Calculated properties

At the a mean-field microkinetic model on rev-vdW-DF2 (worse than guessing on published processes) level, thermal ALD of rhodium films on Rh(111) from RhH(PF$_{3}$)$_{4}$, with HCOOH as the second reactant (doses: 10 Pa for 2 s then 100 Pa for 10 s, with 5 s purges) (remark: this model missed its lab check; no growth of Rh; that may be false, as this functional puts deposition too far uphill) shows a net Rh atom uptake per ALD cycle at 100 °C of 0.0076 atoms/nm².